{"formula": "MgFe2O4", "sg": "Fd-3m", "xc": "r2SCAN meta-GGA", "highest magnetic moment on any atom [Bohr magnetons]": 3.92, "spontaneous magnetization [T]": 0.00, "magnetic energy difference ΔE = E_other − E_FM (lowest-energy other order) [meV per magnetic atom]": -26, "lab value": "ordered moment = 3.89 μB (spinel, for Fe, Fe3+ on tetrahedral A site, 14 mol% Mg on A sites, neutron diffraction), saturation magnetisation = 0.138 T (spinel, 298 K)"}
{"formula": "monoclinic europium(II) thiosilicate", "sg": "P21/m, monoclinic", "case": "(10-1) facet", "xc": "r2SCAN meta-GGA", "E_surf [J/m²]": 0.4}
{"formula": "orthorhombic Sr3Ni7N4", "sg": "Immm, orthorhombic", "xc": "r2SCAN meta-GGA", "volume per atom [Å^3/atom]": 16}
{"formula": "orthorhombic Sc3CuO", "sg": "Cmcm, orthorhombic", "case": "(130) facet", "xc": "r2SCAN meta-GGA", "work function Φ [eV]": 3.3}
{"formula": "Y16Al15RuO48", "sg": "P-1", "xc": "r2SCAN0", "remark": "the magnetic order is undecided", "highest magnetic moment on any atom [Bohr magnetons]": 0.64, "spontaneous magnetization [T]": 0.01}
{"formula": "cubic Hf2CoIn", "sg": "Fm-3m, cubic", "xc": "r2SCAN+rVV10", "B_0 [GPa]": 135}
{"formula": "B20 nickel monosilicide", "xc": "DFT (PBEsol)", "computed VBM–CBM gap [eV]": 0.0, "lab value": "NiSi (Pnma): band gap = 0 eV (metallic, no gap)"}
{"formula": "tetragonal Mg4PdGa", "sg": "I422, tetragonal", "xc": "r2SCAN meta-GGA", "modulus of rigidity [GPa]": 22, "Young's modulus E [GPa]": 60}